Si(111), with one CH3 on each top Si atom, F atom (bonded to C of the surface) of reacted F2 (split into CH3F (with CH3 from the slab, with no bond to the surface) and F (on Si)), coverage 0.87 per nm² by PBEsol ΔSCF on r²SCAN+rVV10 geometries (remark: not checked against measurements; other products may be lower) => F 1s BE shift (reference: F attached to F in F2 vapor) -5.60 eV